monoclinic FeGaMn₂N (space group C2/m, No. 12) | r²SCAN | formation energy -0.3 eV/atom
trigonal Au₅In₄Pt (space group P3m1, No. 156), spin polarization neglected | r²SCAN | formation energy -0.3 eV/atom
CsLi2Bi (space group Pmmn) | r2SCAN+rVV10 | volume 33 Å³/atom
orthorhombic Ge₂N₃Na (space group Cmc2₁, No. 36) | PBE | net magnetic moment 0.0 μB/atom
NaLi2As (space group Fm-3m) | r2SCANh | volume 16 Å³/atom
monoclinic Ho₂NiPt₇ (space group Pm, No. 6) | r²SCAN | density 17.41 g/cm³ | energy above competing phases 235 meV/atom | states at Fermi level 0.57 per eV per atom
rhombohedral H₃LiV (space group R-3c, No. 167) | r²SCAN | largest atomic moment 1.72 μB | magnetisation 0.00 T | lead of parallel spins over the best other order -251 meV per magnetic atom
orthorhombic Mn₃Sb₂ (space group Ibam, No. 72) | r²SCAN | self-consistent bound on the energy product in r2SCAN 60 kJ/m³ | magnetisation μ0M in r2SCAN 0.55 T
cubic Fe₂MnV (space group Fm-3m, No. 225) | PBE | volume 12 Å³/atom
monoclinic vanadium tetrafluoride (VF₄) (space group P2₁/c, No. 14) | r2SCAN+U+rVV10 fit to orders, mean field | mean-field Néel temperature by the fit to orders 24 K
hexagonal RhRu (space group P-6m2, No. 187) | r²SCAN | net magnetic moment 0.0 μB/atom
monoclinic Cl₂ITi (space group C2/m, No. 12) | r2SCAN+rVV10 | theoretical band gap 0.6 eV
hexagonal Bi₂CaIn₂ (space group P6₃/mmc, No. 194) | r2SCAN+rVV10 | net magnetic moment 0.0 μB/atom
BaV6O11 (space group P63/mmc) | r²SCAN | net magnetic moment 0.6 μB/atom
Cr3Si-type Mo₃Os | PBE | net magnetic moment 0.0 μB/atom
monoclinic Ca₂NbO₆Y (space group P2₁/c, No. 14) | r2SCANh | theoretical band gap 4.9 eV